* non-polar orthorhombic (Pbcn) Hf0.5Zr0.5O2 with Gd on 3.12% of the cation sites and F on 1.56% of the anion sites, stress-free, one quasi-random Zr16Hf15GdO63F cell: r2SCAN+rVV10 mean atomic charge of Gd from Bader analysis 2.25 e, mean atomic charge of Hf from Bader analysis 2.74 e, mean atomic charge of Zr from Bader analysis 2.70 e, mean atomic charge of O from Bader analysis -1.36 e, mean atomic charge of F from Bader analysis -0.82 e
* polar orthorhombic (Pca21) Hf0.5Zr0.5O2 with Gd on 6.25% of the cation sites, Ga on 6.25% of the cation sites and compensating vacancies on 3.12% of the O sites, stress-free, one quasi-random Hf14Zr14Gd2Ga2O62 cell: r2SCAN+rVV10 mean atomic charge of Gd from Bader analysis 2.21 e, mean atomic charge of Hf from Bader analysis 2.72 e, mean atomic charge of Zr from Bader analysis 2.68 e, mean atomic charge of Ga from Bader analysis 2.00 e, mean atomic charge of O from Bader analysis -1.36 e
* ZrO2 (polar orthorhombic, No. 29) doped with Gd on 6.25% of cation sites and F on 3.12% of anion sites, zero pressure, one Zr30Gd2O62F2 SQS: r2SCAN+rVV10 mean atomic charge of Gd from Bader analysis 2.22 e, mean atomic charge of Zr from Bader analysis 2.69 e, mean atomic charge of O from Bader analysis -1.35 e, mean atomic charge of F from Bader analysis -0.82 e
* Gd-doped monoclinic ZrO2 (P21/c) with Gd on 6.25% of cation sites and charge-compensating vacancies on 1.56% of O sites, +3% biaxial strain relative to the polar phase's (001) plane, lowest-energy orientation for this phase, one Zr30Gd2O63 SQS cell: r2SCAN+rVV10 mean atomic charge of Gd from Bader analysis 2.20 e, mean atomic charge of Zr from Bader analysis 2.68 e, mean atomic charge of O from Bader analysis -1.34 e
* polar Pca2₁ phase of Hf0.5Zr0.5O2 with 6.25 cat.% Gd and compensating vacancies on 1.56% of O sites, (001) epitaxial film, -3% biaxial strain, alloy modeled by one Hf15Zr15Gd2O63 SQS: r2SCAN+rVV10 mean atomic charge of Gd from Bader analysis 2.19 e, mean atomic charge of Hf from Bader analysis 2.72 e, mean atomic charge of Zr from Bader analysis 2.68 e, mean atomic charge of O from Bader analysis -1.35 e
* antipolar HfO2 (orthorhombic, Pbca, No. 61) with cation-site occupancies of 12.5% Gd and 6.25% Ce and a compensating O-site vacancy fraction of 3.12%, zero pressure, one Hf26Gd4Ce2O62 SQS: r2SCAN+rVV10 mean atomic charge of Gd from Bader analysis 2.21 e, mean atomic charge of Hf from Bader analysis 2.72 e, mean atomic charge of Ce from Bader analysis 2.40 e, mean atomic charge of O from Bader analysis -1.36 e
* antipolar orthorhombic (Pbca) Hf0.5Zr0.5O2 with Gd on 12.5% of the cation sites, Ce on 6.25% of the cation sites and compensating vacancies on 3.12% of the O sites, stress-free, one quasi-random Hf13Zr13Gd4Ce2O62 cell: r2SCAN+rVV10 (remark: the antipolar phase is strongly distorted) mean atomic charge of Gd from Bader analysis 2.21 e, mean atomic charge of Hf from Bader analysis 2.72 e, mean atomic charge of Zr from Bader analysis 2.68 e, mean atomic charge of Ce from Bader analysis 2.40 e, mean atomic charge of O from Bader analysis -1.35 e
* polar orthorhombic (Pca21) Hf0.5Zr0.5O2 with Gd on 6.25% of the cation sites and Ta on 6.25% of the cation sites, stress-free, one quasi-random Hf14Zr14Gd2Ta2O64 cell: r2SCAN+rVV10 mean atomic charge of Gd from Bader analysis 2.21 e, mean atomic charge of Hf from Bader analysis 2.73 e, mean atomic charge of Zr from Bader analysis 2.69 e, mean atomic charge of Ta from Bader analysis 3.04 e, mean atomic charge of O from Bader analysis -1.35 e